{"compound": "hexagonal CrLiRbO4", "space_group": "P63", "system": "Zn replacing Li, 1-in-6 replacement", "method": "DFT-r2SCAN", "lattice parameter a [Å]": 5.376, "c-axis lattice parameter [Å]": 9.209, "avg. dopant–NN distance (4 neighbors) [Å]": 1.926, "per-atom volume change ΔV/V0 [%]": 0.647}
{"compound": "theta-TaN", "space_group": "P-6m2", "system": "Re substituting for Ta, 1 in 18", "method": "DFT-r2SCAN", "lattice parameter a [Å]": 2.933, "c-axis lattice parameter [Å]": 2.877, "avg. dopant–NN distance (6 neighbors) [Å]": 2.214, "per-atom volume change ΔV/V0 [%]": -0.507}